Relaxed structures from a DFT study of interstitial Ta at the perfect 60° dislocation in Si (Fd-3m)

They can include metastable forms and reference structures, such as a clean host or a free molecule. Learned potentials proposed many of the starting structures, and made any amorphous part.

The defect in the dipole's cell (Si576Ta, charge +1), relaxed in r2SCAN:
577
Lattice="18.2425 -18.9558 -1.0481 21.6862 18.9558 0.6063 0 0 15.3992" pbc="T T T"
Si 23.824 -0.403 -0.191
Si 25.965 0.441 -0.21
Si 17.624 -2.76 -0.062
Si 19.83 -16.196 0.009
Si 22.116 -15.4 0.022
Si 22.257 -5.925 0.049
Si 15.476 -3.596 0.006
Si 22.1 -3.56 -0.035
Si 24.307 -2.741 -0.017
Si 15.496 -15.425 0.07
Si 15.646 -13.075 0.137
Si 22.279 -13.032 0.072
Si 24.552 -12.271 0.112
Si 17.85 -12.244 0.09
Si 17.893 -9.886 0.107
Si 24.594 -9.876 0.109
Si 20.103 -9.083 0.082
Si 13.499 -6.831 0.145
Si 20.046 -6.721 0.051
Si 26.837 -6.651 0.122
Si 15.64 -5.948 0.087
Si 29.085 -3.309 0.138
Si 11.298 -3.181 0.142
Si 13.541 -9.148 0.175
Si 26.849 -9.077 0.167
Si 29.09 -5.762 0.186
Si 11.344 -9.885 0.338
Si 10.894 -0.933 0.331
Si 31.525 -2.639 0.359
Si 9.126 -6.145 0.482
Si 38.824 -0.427 0.531
Si 32.227 -0.333 0.472
Si 34.496 0.406 0.545
Si 6.91 -6.78 0.607
Si 9.144 -3.859 0.587
Si 34.967 2.736 0.719
Si 4.988 -2.749 0.757
Si 30.808 3.829 0.898
Si 33.031 6.764 0.874
Si 5.441 -0.414 0.974
Si 7.715 0.307 1.041
Si 1.167 0.415 0.981
Si 30.818 6.117 0.998
Si 8.406 2.617 1.136
Si 28.592 9.871 1.147
Si 29.049 0.903 1.155
Si 28.646 3.155 1.316
Si 10.846 3.288 1.343
Si 10.843 5.741 1.297
Si 26.432 6.821 1.326
Si 13.085 9.058 1.315
Si 26.393 9.139 1.302
Si 24.297 13.069 1.346
Si 17.674 5.915 1.432
Si 24.291 5.937 1.391
Si 13.095 6.632 1.36
Si 19.886 6.711 1.428
Si 19.832 9.075 1.399
Si 15.338 9.865 1.373
Si 22.043 9.88 1.374
Si 22.09 12.24 1.396
Si 15.38 12.262 1.371
Si 17.658 13.014 1.414
Si 24.452 15.42 1.42
Si 15.623 2.725 1.493
Si 22.302 2.748 1.539
Si 17.829 3.549 1.512
Si 24.45 3.583 1.472
Si 17.823 15.381 1.467
Si 20.113 16.189 1.475
Si 13.976 -0.458 1.673
Si 20.534 -0.413 1.719
Si 27.178 -0.299 1.741
Si 16.114 0.388 1.66
Si 22.709 0.405 1.722
Si 18.768 -15.395 1.947
Si 18.752 -3.568 1.879
Si 25.535 -3.501 1.94
Si 14.375 -2.808 1.926
Si 20.935 -2.761 1.866
Si 16.535 -16.235 1.973
Si 18.936 -13.036 2.003
Si 21.174 -12.236 1.997
Si 21.221 -9.869 2.006
Si 16.797 -9.094 2.037
Si 23.458 -9.081 2.023
Si 16.736 -6.742 2.012
Si 23.416 -6.701 1.985
Si 18.92 -5.927 1.967
Si 25.649 -5.886 2.022
Si 12.364 -3.908 2.046
Si 27.775 -2.612 1.996
Si 14.581 -12.259 2.068
Si 14.614 -9.922 2.095
Si 27.973 -9.924 2.111
Si 30.223 -6.623 2.136
Si 12.434 -6.19 2.122
Si 32.511 -5.883 2.249
Si 10.239 -9.168 2.303
Si 32.629 -3.498 2.291
Si 31.165 0.708 2.297
Si 10.23 -6.867 2.365
Si 34.976 -2.765 2.351
Si 35.513 -0.439 2.445
Si 8.125 -2.954 2.547
Si 37.78 0.384 2.463
Si 5.862 -5.964 2.555
Si 5.938 -3.638 2.65
Si 33.96 3.615 2.654
Si 10.851 -0.901 2.776
Si 31.759 2.932 2.771
Si 34.063 5.944 2.77
Si 2.196 -0.398 2.909
Si 4.485 0.404 2.943
Si 8.574 -0.673 2.96
Si 4.957 2.742 2.996
Si 29.722 6.819 2.974
Si 29.701 9.124 3.035
Si 7.304 3.464 3.061
Si 7.423 5.855 3.094
Si 27.549 6.056 3.227
Si 9.711 6.597 3.198
Si 11.96 9.9 3.221
Si 25.303 9.939 3.22
Si 12.153 2.623 3.322
Si 27.645 3.734 3.336
Si 14.287 5.876 3.305
Si 16.518 6.697 3.345
Si 23.186 6.729 3.314
Si 16.475 9.08 3.312
Si 23.132 9.084 3.292
Si 18.717 9.86 3.326
Si 18.766 12.228 3.339
Si 25.34 12.264 3.257
Si 21.006 13.032 3.334
Si 25.561 2.796 3.406
Si 14.399 3.493 3.383
Si 21.169 3.56 3.442
Si 21.003 5.918 3.359
Si 21.179 15.394 3.396
Si 23.427 16.221 3.375
Si 12.693 0.304 3.502
Si 18.988 2.748 3.459
Si 17.22 -0.423 3.627
Si 19.382 0.401 3.617
Si 23.909 -0.394 3.669
Si 26.072 0.48 3.657
Si 22.101 -3.556 3.812
Si 17.633 -2.766 3.794
Si 24.315 -2.741 3.833
Si 19.827 -16.194 3.863
Si 15.478 -15.425 3.903
Si 22.111 -15.394 3.874
Si 22.276 -13.028 3.921
Si 17.848 -12.246 3.935
Si 20.102 -9.083 3.929
Si 20.047 -6.719 3.896
Si 15.64 -5.954 3.941
Si 22.259 -5.923 3.895
Si 15.487 -3.601 3.851
Si 11.221 -3.002 3.857
Si 15.64 -13.073 3.971
Si 24.549 -12.267 3.959
Si 17.891 -9.887 3.954
Si 24.592 -9.875 3.956
Si 26.847 -9.078 4.015
Si 13.512 -6.871 4.049
Si 26.833 -6.654 3.969
Si 29.083 -5.767 4.031
Si 29.068 -3.318 3.978
Si 13.546 -9.18 4.053
Si 11.342 -9.906 4.196
Si 31.49 -2.645 4.199
Si 32.061 -0.315 4.243
Si 9.136 -6.101 4.318
Si 34.391 0.418 4.307
Si 6.923 -6.762 4.445
Si 9.136 -3.802 4.411
Si 38.802 -0.426 4.382
Si 34.939 2.734 4.538
Si 5.015 -2.749 4.622
Si 33.023 6.742 4.733
Si 1.136 0.422 4.827
Si 30.822 3.782 4.781
Si 5.548 -0.426 4.859
Si 30.811 6.08 4.864
Si 7.889 0.287 4.976
Si 8.441 2.624 4.993
Si 28.601 9.884 4.983
Si 10.85 5.746 5.15
Si 26.419 6.866 5.114
Si 26.39 9.174 5.12
Si 10.862 3.296 5.199
Si 24.294 5.944 5.232
Si 13.099 6.635 5.21
Si 13.086 9.06 5.166
Si 15.338 9.869 5.233
Si 22.045 9.879 5.226
Si 22.093 12.24 5.248
Si 15.378 12.267 5.239
Si 24.304 13.063 5.21
Si 15.612 2.724 5.342
Si 28.718 3.002 5.28
Si 24.446 3.588 5.316
Si 17.672 5.909 5.282
Si 19.885 6.707 5.283
Si 19.833 9.072 5.252
Si 17.656 13.015 5.268
Si 17.819 15.38 5.321
Si 24.471 15.417 5.282
Si 20.104 16.189 5.335
Si 22.299 2.754 5.377
Si 17.826 3.541 5.364
Si 13.845 -0.504 5.497
Si 16.011 0.376 5.496
Si 22.705 0.411 5.539
Si 20.544 -0.414 5.552
Si 27.221 -0.338 5.636
Si 18.757 -3.571 5.732
Si 20.938 -2.761 5.716
Si 16.509 -16.222 5.822
Si 18.757 -15.393 5.797
Si 21.172 -12.238 5.849
Si 23.409 -6.707 5.835
Si 18.928 -5.928 5.817
Si 12.292 -3.74 5.81
Si 25.525 -3.515 5.792
Si 14.378 -2.812 5.763
Si 18.931 -13.033 5.853
Si 14.603 -12.274 5.922
Si 21.217 -9.87 5.856
Si 16.803 -9.092 5.887
Si 23.455 -9.086 5.873
Si 16.744 -6.739 5.862
Si 12.386 -6.065 5.938
Si 25.643 -5.897 5.874
Si 27.769 -2.652 5.851
Si 14.631 -9.948 5.954
Si 27.972 -9.92 5.961
Si 30.215 -6.619 5.987
Si 10.239 -9.15 6.143
Si 32.494 -5.854 6.111
Si 10.221 -6.846 6.206
Si 32.585 -3.449 6.167
Si 34.946 -2.782 6.204
Si 35.449 -0.46 6.198
Si 37.743 0.395 6.307
Si 31.389 0.628 6.289
Si 29.086 0.88 6.27
Si 5.88 -5.962 6.406
Si 8.186 -2.954 6.42
Si 5.982 -3.631 6.512
Si 34.015 3.609 6.509
Si 31.833 2.913 6.644
Si 34.085 5.938 6.622
Si 2.188 -0.396 6.724
Si 4.454 0.417 6.744
Si 4.965 2.748 6.834
Si 29.706 6.841 6.812
Si 8.773 -0.73 6.917
Si 7.309 3.478 6.899
Si 7.423 5.865 6.937
Si 29.701 9.143 6.877
Si 27.495 6.183 7.038
Si 9.711 6.603 7.045
Si 27.56 3.903 7.091
Si 23.14 9.085 7.143
Si 11.959 9.902 7.071
Si 25.324 9.91 7.083
Si 25.36 12.247 7.114
Si 12.154 2.591 7.18
Si 25.555 2.792 7.24
Si 14.394 3.482 7.236
Si 14.283 5.867 7.157
Si 21.014 5.915 7.211
Si 16.516 6.686 7.194
Si 23.198 6.731 7.164
Si 16.476 9.066 7.16
Si 18.714 9.856 7.176
Si 18.765 12.225 7.189
Si 21.004 13.027 7.183
Si 21.178 15.388 7.242
Si 23.418 16.224 7.215
Si 18.997 2.748 7.308
Si 21.182 3.555 7.296
Si 17.22 -0.419 7.444
Si 12.754 0.277 7.425
Si 23.812 -0.405 7.504
Si 19.396 0.4 7.45
Si 25.95 0.439 7.472
Si 17.624 -2.762 7.637
Si 19.846 -16.195 7.701
Si 22.126 -15.399 7.718
Si 20.048 -6.716 7.749
Si 22.258 -5.923 7.747
Si 15.475 -3.597 7.706
Si 22.099 -3.559 7.663
Si 24.304 -2.741 7.681
Si 15.554 -15.374 7.798
Si 15.663 -13.039 7.839
Si 22.283 -13.031 7.769
Si 24.553 -12.273 7.81
Si 17.867 -12.224 7.791
Si 17.899 -9.872 7.806
Si 24.591 -9.88 7.807
Si 20.109 -9.075 7.782
Si 13.497 -6.833 7.844
Si 26.826 -6.663 7.821
Si 15.639 -5.95 7.786
Si 29.047 -3.34 7.843
Si 11.298 -3.182 7.842
Si 13.539 -9.152 7.871
Si 26.844 -9.085 7.867
Si 29.072 -5.783 7.887
Si 11.341 -9.885 8.04
Si 10.895 -0.934 8.03
Si 31.437 -2.626 8.113
Si 9.126 -6.145 8.18
Si 38.832 -0.424 8.202
Si 34.72 0.458 8.193
Si 6.911 -6.785 8.303
Si 9.143 -3.859 8.287
Si 32.04 -0.297 8.356
Si 35.051 2.783 8.386
Si 4.99 -2.748 8.455
Si 30.796 3.827 8.582
Si 33.017 6.761 8.557
Si 5.441 -0.414 8.668
Si 7.715 0.307 8.738
Si 1.174 0.418 8.665
Si 28.964 0.917 8.665
Si 30.805 6.117 8.701
Si 8.406 2.617 8.833
Si 28.595 9.865 8.838
Si 28.627 3.17 8.989
Si 10.845 3.287 9.041
Si 10.842 5.739 8.995
Si 26.439 6.812 9.026
Si 13.083 9.055 9.014
Si 26.397 9.132 9.003
Si 24.299 13.067 9.048
Si 17.676 5.912 9.131
Si 24.295 5.935 9.088
Si 13.094 6.63 9.058
Si 19.887 6.709 9.128
Si 19.834 9.072 9.099
Si 15.338 9.857 9.073
Si 22.045 9.877 9.074
Si 22.092 12.237 9.095
Si 15.378 12.251 9.074
Si 17.653 13.015 9.115
Si 24.456 15.418 9.119
Si 15.623 2.724 9.193
Si 22.312 2.747 9.236
Si 17.831 3.546 9.212
Si 24.462 3.583 9.166
Si 17.823 15.384 9.168
Si 20.112 16.192 9.18
Si 13.976 -0.459 9.373
Si 20.539 -0.413 9.422
Si 27.165 -0.304 9.422
Si 16.114 0.387 9.361
Si 22.718 0.405 9.427
Si 18.814 -15.377 9.645
Si 18.751 -3.569 9.579
Si 25.524 -3.503 9.642
Si 14.375 -2.809 9.626
Si 20.936 -2.761 9.567
Si 16.597 -16.21 9.676
Si 18.954 -13.019 9.701
Si 21.188 -12.227 9.697
Si 21.226 -9.861 9.706
Si 16.79 -9.102 9.737
Si 23.461 -9.078 9.723
Si 16.731 -6.746 9.712
Si 23.414 -6.7 9.685
Si 18.918 -5.93 9.667
Si 25.645 -5.889 9.723
Si 12.363 -3.909 9.746
Si 27.758 -2.619 9.697
Si 14.569 -12.271 9.771
Si 14.598 -9.927 9.796
Si 27.969 -9.93 9.811
Si 30.212 -6.636 9.836
Si 12.433 -6.192 9.822
Si 32.502 -5.896 9.944
Si 10.234 -9.168 10.003
Si 32.606 -3.514 9.989
Si 34.961 -2.773 10.048
Si 10.228 -6.866 10.065
Si 35.682 -0.493 10.124
Si 8.124 -2.954 10.246
Si 37.877 0.412 10.156
Si 30.727 0.744 10.235
Ta 33.401 1.079 10.179
Si 5.862 -5.965 10.251
Si 5.937 -3.639 10.348
Si 33.937 3.611 10.344
Si 10.848 -0.901 10.475
Si 34.019 5.957 10.476
Si 2.199 -0.397 10.599
Si 4.486 0.404 10.637
Si 31.563 2.944 10.552
Si 8.571 -0.673 10.659
Si 4.962 2.741 10.694
Si 29.712 6.824 10.675
Si 29.695 9.128 10.734
Si 7.306 3.462 10.76
Si 7.422 5.852 10.793
Si 27.552 6.03 10.93
Si 9.71 6.593 10.897
Si 11.956 9.891 10.92
Si 25.307 9.933 10.921
Si 12.151 2.622 11.021
Si 14.286 5.874 11.004
Si 16.519 6.691 11.043
Si 23.19 6.726 11.013
Si 16.478 9.071 11.009
Si 23.135 9.081 10.991
Si 18.717 9.858 11.024
Si 18.767 12.226 11.035
Si 25.342 12.259 10.957
Si 21.008 13.029 11.031
Si 25.563 2.796 11.108
Si 14.398 3.492 11.082
Si 21.176 3.558 11.141
Si 27.662 3.7 11.052
Si 21.006 5.916 11.059
Si 21.186 15.39 11.09
Si 23.431 16.222 11.072
Si 12.691 0.303 11.201
Si 18.993 2.748 11.158
Si 17.222 -0.423 11.328
Si 19.386 0.401 11.319
Si 23.933 -0.389 11.374
Si 26.104 0.49 11.367
Si 22.104 -3.551 11.514
Si 17.633 -2.766 11.494
Si 24.317 -2.738 11.537
Si 19.846 -16.19 11.567
Si 15.537 -15.366 11.578
Si 22.122 -15.392 11.575
Si 22.28 -13.027 11.622
Si 17.87 -12.223 11.633
Si 20.11 -9.073 11.629
Si 20.051 -6.712 11.597
Si 15.64 -5.954 11.642
Si 22.263 -5.917 11.596
Si 15.487 -3.6 11.551
Si 11.22 -3.002 11.556
Si 15.662 -13.032 11.674
Si 24.551 -12.269 11.66
Si 17.899 -9.871 11.655
Si 24.59 -9.879 11.657
Si 26.842 -9.087 11.715
Si 13.512 -6.868 11.75
Si 26.822 -6.669 11.669
Si 29.064 -5.791 11.73
Si 29.041 -3.354 11.673
Si 13.545 -9.178 11.757
Si 11.34 -9.898 11.896
Si 31.426 -2.673 11.863
Si 31.942 -0.361 11.859
Si 9.134 -6.1 12.018
Si 6.92 -6.759 12.144
Si 9.134 -3.801 12.111
Si 38.842 -0.432 12.082
Si 34.713 0.428 12.121
Si 35.028 2.772 12.249
Si 5.015 -2.749 12.322
Si 1.161 0.425 12.526
Si 33.008 6.747 12.456
Si 5.542 -0.425 12.56
Si 30.774 3.832 12.569
Si 30.788 6.122 12.584
Si 7.885 0.286 12.676
Si 8.439 2.622 12.694
Si 28.598 9.888 12.684
Si 26.426 6.848 12.82
Si 26.393 9.161 12.821
Si 10.86 3.294 12.9
Si 10.848 5.744 12.85
Si 24.295 5.941 12.934
Si 13.098 6.632 12.91
Si 13.084 9.056 12.865
Si 15.339 9.857 12.926
Si 22.046 9.878 12.924
Si 15.38 12.249 12.925
Si 22.094 12.239 12.946
Si 24.305 13.064 12.907
Si 15.612 2.724 13.04
Si 28.701 2.963 13.03
Si 24.45 3.587 13.022
Si 17.672 5.909 12.982
Si 19.885 6.706 12.981
Si 19.834 9.072 12.95
Si 17.654 13.011 12.962
Si 17.826 15.378 13.009
Si 24.471 15.418 12.981
Si 20.112 16.189 13.022
Si 22.302 2.753 13.078
Si 17.827 3.541 13.062
Si 13.844 -0.503 13.196
Si 16.01 0.376 13.195
Si 22.717 0.41 13.241
Si 20.552 -0.413 13.252
Si 18.758 -3.569 13.433
Si 20.939 -2.76 13.418
Si 27.264 -0.317 13.365
Si 16.512 -16.22 13.51
Si 18.76 -15.392 13.493
Si 21.174 -12.237 13.548
Si 23.412 -6.704 13.536
Si 18.929 -5.927 13.518
Si 12.291 -3.739 13.509
Si 25.532 -3.51 13.495
Si 14.377 -2.811 13.463
Si 18.933 -13.033 13.553
Si 14.604 -12.269 13.626
Si 21.218 -9.869 13.557
Si 16.804 -9.09 13.589
Si 23.457 -9.084 13.573
Si 16.746 -6.737 13.563
Si 12.386 -6.063 13.639
Si 25.646 -5.893 13.575
Si 27.778 -2.644 13.555
Si 14.632 -9.944 13.657
Si 27.972 -9.921 13.661
Si 30.216 -6.622 13.683
Si 10.238 -9.146 13.847
Si 32.501 -5.868 13.786
Si 32.6 -3.471 13.811
Si 10.22 -6.843 13.905
Si 34.961 -2.788 13.886
Si 31.406 0.622 13.921
Si 37.799 0.39 14.004
Si 5.879 -5.961 14.107
Si 8.185 -2.954 14.121
Si 35.541 -0.482 14.057
Si 29.122 0.866 14.109
Si 5.98 -3.63 14.213
Si 34.023 3.61 14.215
Si 31.843 2.902 14.35
Si 34.089 5.939 14.327
Si 2.187 -0.395 14.436
Si 4.453 0.416 14.451
Si 4.965 2.747 14.54
Si 29.695 6.863 14.534
Si 8.771 -0.73 14.617
Si 7.309 3.478 14.603
Si 7.423 5.864 14.639
Si 29.695 9.16 14.584
Si 9.711 6.602 14.746
Si 27.556 3.882 14.827
Si 27.496 6.167 14.751
Si 23.139 9.085 14.843
Si 11.959 9.901 14.77
Si 25.324 9.91 14.779
Si 25.359 12.247 14.812
Si 12.153 2.591 14.88
Si 14.394 3.482 14.936
Si 14.282 5.867 14.857
Si 21.013 5.916 14.91
Si 16.515 6.687 14.894
Si 23.197 6.731 14.864
Si 16.476 9.067 14.859
Si 18.714 9.857 14.873
Si 18.765 12.225 14.885
Si 21.004 13.027 14.879
Si 21.178 15.388 14.937
Si 23.417 16.226 14.913
Si 18.995 2.749 15.008
Si 25.546 2.789 14.954
Si 21.18 3.556 14.994
Si 17.219 -0.418 15.142
Si 12.753 0.277 15.124
Si 19.395 0.401 15.147
